With r²SCAN, we obtain for a Zn atom (bonded to 4 O at 1.91 to 2.07 Å) in amorphous InGaZnO4 quenched at 270 K/ps (quenched, defect-free, sample ID 6) (remark: such values missed their lab check; a learned potential made the glass) a ⁶⁷Zn quadrupolar coupling constant C_Q of -14.8 MHz and a quadrupolar asymmetry of 0.78.
With LAK on r2SCAN geometries, we obtain for a Zn atom (bonded to 4 O; 3.58 Å from the defect) at interstitial H (charge -1; as a hydroxyl; nearest metals Zn at 2.4 Å, In at 2.5 Å, Zn at 2.6 Å, In at 2.6 Å and Zn at 2.8 Å) in amorphous oxide of In and Zn in the atomic ratio 1:3 (remark: such values missed their lab check; a learned potential made the glass; metals trap two of the electrons, and in HSE06 such forms are almost never as stable as charge +1; includes a lasting rearrangement of the glass) a ⁶⁷Zn quadrupolar coupling constant C_Q of 45.7 MHz.
Calculations on a Zn atom (bonded to 4 O; to 3 O without the defect; 2.91 Å from the defect) at interstitial H (charge -1; as a hydroxyl; nearest metals Zn at 2.4 Å, Zn at 2.4 Å, In at 2.6 Å, Zn at 2.7 Å and Zn at 2.7 Å) in non-crystalline In–Ga–Zn oxide with [In]:[Ga]:[Zn] = 1:3:6 with r²SCAN (remark: such values missed their lab check; a learned potential made the glass; metals trap two of the electrons, and in HSE06 such forms are almost never as stable as charge +1) yield a ⁶⁷Zn quadrupolar coupling constant C_Q of 23.3 MHz and a quadrupolar asymmetry of 0.82.
Calculations on a Zn atom (bonded to 4 O; 3.18 Å from the defect) at an O vacancy holding two H (charge +2; as one H on metal and a hydroxyl; the missing O was bonded to 3 In; nearest metals In at 2.0 Å, In at 2.3 Å, In at 2.6 Å, In at 2.9 Å and In at 3.3 Å) in amorphous In-Ga-Zn oxide (In:Ga:Zn = 5:1:6) with LAK on r2SCAN geometries (remark: such values missed their lab check; a learned potential made the glass) yield a ⁶⁷Zn quadrupolar coupling constant C_Q of -10.2 MHz.
With r²SCAN, we obtain for a Zn atom (bonded to 4 O at 1.87 to 2.09 Å) in amorphous In-Zn oxide (In:Zn = 1:1) (defect-free, quenched sample 4) (remark: such values missed their lab check; a learned potential made the glass) a ⁶⁷Zn quadrupolar coupling constant C_Q of 28.5 MHz and a quadrupolar asymmetry of 0.72.
Calculations on a Zn atom (bonded to 4 O at 1.83 to 2.08 Å) in amorphous In-Ga-Zn oxide (In:Ga:Zn = 1:1:2) (defect-free, quenched sample 4) with r²SCAN (remark: such values missed their lab check; a learned potential made the glass) yield a ⁶⁷Zn quadrupolar coupling constant C_Q of -30.1 MHz and a quadrupolar asymmetry of 0.64.
Calculations on a Zn atom (bonded to 4 O; 3.13 Å from the defect) at interstitial H (charge -1; as H on metal; nearest metals In at 1.9 Å, In at 2.0 Å, Zn at 3.1 Å, Zn at 3.2 Å and In at 3.3 Å) in non-crystalline In–Ga–Zn oxide with [In]:[Ga]:[Zn] = 2:1:2 with HSE06 on r2SCAN geometries (remark: such values missed their lab check; a learned potential made the glass; the structure isn't a minimum in HSE06; usually not the lowest form at this charge) yield a ⁶⁷Zn quadrupolar coupling constant C_Q of -21.5 MHz.
With r²SCAN, we obtain for a Zn atom (bonded to 4 O; 2.60 Å from the defect) at interstitial H (charge -1; as a hydroxyl; nearest metals Zn at 2.6 Å, In at 2.8 Å, In at 2.9 Å, In at 3.1 Å and In at 3.1 Å) in non-crystalline In–Ga–Zn oxide with [In]:[Ga]:[Zn] = 5:1:3 (remark: such values missed their lab check; a learned potential made the glass; metals trap two of the electrons, and in HSE06 such forms are almost never as stable as charge +1; includes a lasting rearrangement of the glass) a ⁶⁷Zn quadrupolar coupling constant C_Q of 26.0 MHz and a quadrupolar asymmetry of 0.85.
With LAK on r2SCAN geometries, we obtain for a Zn atom (bonded to 4 O; 2.44 Å from the defect) at interstitial H (charge +1; as a hydroxyl; nearest metals Zn at 2.4 Å, Zn at 2.5 Å, Zn at 2.5 Å, Zn at 2.6 Å and Zn at 2.6 Å) in amorphous oxide of Ga and Zn in the atomic ratio 1:5 (remark: such values missed their lab check; a learned potential made the glass) a ⁶⁷Zn quadrupolar coupling constant C_Q of -18.6 MHz.
Calculations on a Zn atom (bonded to 4 O; 3.03 Å from the defect) at an O vacancy (charge +2; the missing O was bonded to 4 Zn; nearest metals Zn at 1.7 Å, Zn at 2.1 Å, Zn at 2.9 Å, Zn at 2.9 Å and Zn at 3.0 Å) in amorphous oxide of In and Zn in the atomic ratio 1:5 with r²SCAN (remark: such values missed their lab check; a learned potential made the glass) yield a ⁶⁷Zn quadrupolar coupling constant C_Q of -13.6 MHz and a quadrupolar asymmetry of 0.85.
With LAK on r2SCAN geometries, we obtain for a Zn atom (bonded to 4 O; 2.80 Å from the defect) at interstitial H (charge -1; as a hydroxyl; nearest metals Ga at 2.4 Å, Zn at 2.7 Å, Ga at 2.8 Å, Zn at 2.8 Å and Zn at 3.0 Å) in non-crystalline In–Ga–Zn oxide with [In]:[Ga]:[Zn] = 3:1:1 (remark: such values missed their lab check; a learned potential made the glass; it may ionize in a larger cell; metals trap two of the electrons, and in HSE06 such forms are almost never as stable as charge +1; includes a lasting rearrangement of the glass) a ⁶⁷Zn quadrupolar coupling constant C_Q of -26.3 MHz.
With r²SCAN, we obtain for a Zn atom (neighbours O at 1.84, 1.86 and 2.16 Å; nearest metal Ga at 2.82 Å; 2.75 Å from the defect) at an O vacancy (charge +2; the missing O was bonded to 2 In and 2 Zn; nearest metals In at 2.0 Å, In at 2.2 Å, Zn at 2.7 Å, Zn at 3.2 Å and Zn at 3.7 Å) in amorphous In-Ga-Zn oxide (In:Ga:Zn = 1:3:2) (remark: such values missed their lab check; a learned potential made the glass) a ⁶⁷Zn quadrupolar coupling constant C_Q of -50.1 MHz and a quadrupolar asymmetry of 0.59.
With LAK on r2SCAN geometries, we obtain for a Zn atom (bonded to 4 O and 1 H; to 5 O without the defect; 1.80 Å from the defect) at an O vacancy holding one H (charge -1; as H on metal; the missing O was bonded to 1 In and 2 Zn; nearest metals Zn at 1.9 Å, Zn at 2.2 Å, In at 2.4 Å, In at 2.8 Å and Zn at 3.1 Å) in amorphous In-Ga-Zn oxide (In:Ga:Zn = 2:1:3) (remark: such values missed their lab check; a learned potential made the glass; it may ionize in a larger cell; metals trap two of the electrons, and in HSE06 such forms are almost never as stable as charge +1) a ⁶⁷Zn quadrupolar coupling constant C_Q of -21.9 MHz.
With HSE06 on r2SCAN geometries, we obtain for a Zn atom (bonded to 4 O; 3.32 Å from the defect) at an O vacancy (charge 0; the missing O was bonded to 1 In and 3 Zn; nearest metals In at 1.9 Å, Zn at 2.0 Å, Zn at 2.5 Å, Zn at 2.6 Å and Zn at 3.3 Å) in amorphous oxide of In and Zn in the atomic ratio 1:2 (remark: such values missed their lab check; a learned potential made the glass; the structure isn't a minimum in HSE06; includes a lasting rearrangement of the glass; the sign means little, as η is near 1) a ⁶⁷Zn quadrupolar coupling constant C_Q of -10.9 MHz.
With r2SCAN with semicore states, we obtain for a Zn atom (bonded to 4 O at 1.94 to 2.06 Å) in non-crystalline In–Ga–Zn oxide with [In]:[Ga]:[Zn] = 1:1:4 (quenched, defect-free, sample ID 3) (remark: such values missed their lab check; a learned potential made the glass) a ⁶⁷Zn quadrupolar coupling constant C_Q of 12.7 MHz.
With HSE06 on r2SCAN geometries, we obtain for a Zn atom (bonded to 3 O; to 4 O without the defect; 1.50 Å from the defect) at an O vacancy (charge 0; the missing O was bonded to 1 Ga and 3 Zn; nearest metals Zn at 1.5 Å, Ga at 1.7 Å, Zn at 1.8 Å, Zn at 2.5 Å and Ga at 3.3 Å) in amorphous oxide of Ga and Zn in the atomic ratio 1:1 (remark: such values missed their lab check; a learned potential made the glass) a ⁶⁷Zn quadrupolar coupling constant C_Q of 17.5 MHz.
With r2SCAN with semicore states, we obtain for a Zn atom (bonded to 5 O at 1.98 to 2.23 Å) in amorphous In-Ga-Zn oxide (In:Ga:Zn = 3:1:2) (defect-free, quenched sample 3) (remark: such values missed their lab check; a learned potential made the glass) a ⁶⁷Zn quadrupolar coupling constant C_Q of 13.5 MHz.
With HSE06 on r2SCAN geometries, we obtain for a Zn atom (bonded to 4 O; to 5 O without the defect; 3.98 Å from the defect) at an O vacancy (charge +2; the missing O was bonded to 1 In, 1 Ga and 1 Zn; nearest metals Zn at 2.0 Å, Ga at 2.5 Å, In at 2.5 Å, Zn at 3.2 Å and Ga at 3.6 Å) in amorphous In-Ga-Zn oxide (In:Ga:Zn = 4:2:3) (remark: such values missed their lab check; a learned potential made the glass) a ⁶⁷Zn quadrupolar coupling constant C_Q of 31.2 MHz.
Calculations on a Zn atom (bonded to 4 O; 3.10 Å from the defect) at an O vacancy (charge 0; the missing O was bonded to 1 Ga and 2 Zn; nearest metals Zn at 1.3 Å, Ga at 1.8 Å, Zn at 2.8 Å, Ga at 3.0 Å and Zn at 3.1 Å) in amorphous oxide of Ga and Zn in the atomic ratio 2:1 with HSE06 on r2SCAN geometries (remark: such values missed their lab check; a learned potential made the glass; includes a lasting rearrangement of the glass) yield a ⁶⁷Zn quadrupolar coupling constant C_Q of 27.7 MHz.
With HSE06 on r2SCAN geometries, we obtain for a Zn atom (bonded to 5 O; 3.78 Å from the defect) at an O vacancy (charge +2; the missing O was bonded to 2 In and 1 Ga; nearest metals Ga at 2.2 Å, In at 2.5 Å, In at 2.6 Å, Ga at 3.1 Å and In at 3.4 Å) in non-crystalline In–Ga–Zn oxide with [In]:[Ga]:[Zn] = 1:4:1 (remark: such values missed their lab check; a learned potential made the glass) a ⁶⁷Zn quadrupolar coupling constant C_Q of 14.5 MHz.
Calculations on a Zn atom (bonded to 4 O; 3.16 Å from the defect) at interstitial H (charge -1; as H on metal; nearest metals In at 1.9 Å, In at 2.2 Å, In at 2.5 Å, In at 2.6 Å and Zn at 3.2 Å) in non-crystalline In–Ga–Zn oxide with [In]:[Ga]:[Zn] = 4:1:1 with LAK on r2SCAN geometries (remark: such values missed their lab check; a learned potential made the glass; usually not the lowest form at this charge; includes a lasting rearrangement of the glass) yield a ⁶⁷Zn quadrupolar coupling constant C_Q of 7.9 MHz.
Calculations on a Zn atom (bonded to 4 O; 3.80 Å from the defect) at interstitial H (charge -1; as H on metal; nearest metals Zn at 1.7 Å, In at 2.0 Å, Ga at 2.7 Å, In at 3.2 Å and In at 3.3 Å) in non-crystalline In–Ga–Zn oxide with [In]:[Ga]:[Zn] = 2:1:1 with LAK on r2SCAN geometries (remark: such values missed their lab check; a learned potential made the glass; usually not the lowest form at this charge) yield a ⁶⁷Zn quadrupolar coupling constant C_Q of 17.5 MHz.
Calculations on a Zn atom (bonded to 4 O; 3.67 Å from the defect) at interstitial H (charge +1; as a hydroxyl; nearest metals Zn at 2.5 Å, Zn at 2.5 Å, Zn at 2.5 Å, Zn at 2.9 Å and Ga at 2.9 Å) in amorphous oxide of Ga and Zn in the atomic ratio 1:2 with LAK on r2SCAN geometries (remark: such values missed their lab check; a learned potential made the glass) yield a ⁶⁷Zn quadrupolar coupling constant C_Q of -23.8 MHz.